InAgRb₂F₆ (space group Fm3̄m, No. 225), in the Cs₂AgInF₆ lattice / GGA-PBEsol (remark: doubtful) / harmonic average of the effective mass of holes over crystal directions: 1.943 mₑ
Pb₃CdCs₄Br₁₂ (space group Im3̄m, No. 229), +2.4% (001) biaxial strain, out-of-plane dimension fixed / r²SCAN (remark: doubtful) / harmonic average of the effective mass of holes over crystal directions: 0.351 mₑ
CaLaScO4 (space group I4mm) / mBJ (remark: doubtful) / harmonic average of the effective mass of holes over crystal directions: 1.512 mₑ
LuLaO₃ (space group P3m1, No. 156) / GGA-PBE (remark: doubtful) / harmonic average of the effective mass of holes over crystal directions: 2.155 mₑ